Computed values

With r2SCAN meta-GGA, we obtain for VNiC (space group P-62m) (on the lattice of TiNiC) a net magnetic moment μ of 0.22 μB/atom. With PET-OMat-S (machine-learned potential), we obtain for CaNiRh (space group Imma, #74) an isotropic shear modulus μ (Hill approximation) of 49.59 GPa, a Young's modulus E in the Hill approximation of 128.6 GPa, a Poisson's ratio from the Hill-averaged bulk and shear moduli of 0.297, a speed of sound (longitudinal, polycrystalline) of 5.060 km/s, a polycrystalline shear wave velocity of 2.719 km/s and a Debye temperature derived from elastic moduli of 354.0 K. Calculations on BrI2La (space group Cmcm, #63) (+3% biaxial strain in (010), no Poisson relaxation) with B3PW91 yield a theoretical band gap E_g of 3.94 eV. With rVV10, we obtain for Br2Sn (space group C2/m, #12) a mean atomic volume of 32.1 Å3/atom.